α-quartz SiO2 (P3221), F on O's site next to interstitial F, charge -1, spin 1/2, about C1 symmetry, nucleus: F with 1 Si at 1.67 Å, part of the defect, 2.8 Å from the atom with the most spin; r2SCAN on HSE06 geometries (remark: this charge is never the stable one; in a test radical the isotropic part was over 25% off the all-electron value); isotropic ¹⁹F hyperfine coupling constant: 232 MHz; axial component b of the fluorine-19 hyperfine interaction (A∥ = a_iso + 2b): 71.1 MHz
wurtzite-type AlN with scandium on 25% of the cation sites, filling adjoining basal planes sequentially, mechanically free, Al36Sc12N48 cell, homogeneous polarity inversion along the layered hexagonal pathway; r2SCAN+rVV10; c-axis spontaneous polarization, half the polarization change on switching: 124.2 μC cm⁻²; average anion displacement during polarization switching, measured against the cations: 1.211 Å; mean effective charge of an anion over its switching displacement: -2.90 e
isolated neutral Rh–Pt atom pair, state: lowest found, energy reference: free atoms; scalar-relativistic CCSD(T) (remark: not checked against measurements; lacks spin-orbit coupling, which matters here); interaction potential at an internuclear distance of 1.8 Å: 2.164 eV; interaction potential at an internuclear distance of 2 Å: -1.639 eV; interaction potential at an internuclear distance of 2.2 Å: -2.756 eV
beta-Si3N4, Ir replacing Si (IrSi), μ_tot(q = -3) = 0 μB, μ_tot(q = -4) = 1 μB; HISS (remark: an unsure charge correction); ΔQ in the one-dimensional configuration coordinate diagram (-3/-4): 4.34 amu^½ Å; largest atom displacement on changing charge state, -3/-4: 0.26 Å